Computed values

According to rev-vdW-DF2, Mo(CH2CHCH2)Cp(CO)2 adsorbed on Mo(321) precovered with 6.6 CO per nm² (supercell area of 1.67 nm²) (remark: an adsorbate's ring lies on the surface, and has nearly left its metal) has a length of the longest C-C bond within the adsorbed species of 1.47 Å and a d_max(C-O) within the adsorbate of 1.31 Å.